formula & case & functional & remark & highest harmonic wavenumber of the defect with the host atoms frozen [cm^-1] & Bader charge averaged over those O atoms [e] \\
\hline
water interstitial (H2O or 2 OH) in a-InGaZnO$_{4}$ (quench rate 270 K ps⁻¹) & charge 0, as two hydroxyls, with O bonded to Ga at 1.91 Å, In at 2.22 Å, Zn at 2.35 Å, and O bonded to Zn at 2.00 Å, Zn at 2.06 Å, In at 2.25 Å & r²SCAN & a learned potential made the glass & 3528 & -1.27 \\